Calculated properties

| formula | symmetry | functional | remark | energy of mixing from K2PbHgCl6 and Na2PbHgCl6 in the R3 structure [meV/atom] |
|---|---|---|---|---|
| rhombohedral KNaPbHgCl₆ | R3, rhombohedral | LDA | doubtful: it includes the strain energy of another functional's geometry | 4.517 |